DFT results

| Formula | Symmetry | Case | Theory | Remark | Result |
|---|---|---|---|---|---|
| rhombohedral ordered Ga0.4Al0.6P | R3m | +2.4% [11-20] uniaxial strain | r2SCAN | - | effective mass of electrons 0.36 m_0 |
| tetragonal GaFeY | P4/nmm | +1% (110) biaxial strain | PBEsol | - | reflectance at 589 nm 48.98 %; refractive index n (λ = 589 nm) 2.593; extinction coefficient k at 589 nm 2.724; refractive index n (λ = 193 nm) 1.613; extinction coefficient k at 193 nm 1.861 |
| orthorhombic KAsS3 | Immm | - | HSE06 | doubtful | effective mass of electrons 1.16 m_0 |
| trigonal Al2GaInN4 | P3m1 | - | LDA | - | average volume per atom 11.7 A^3/atom |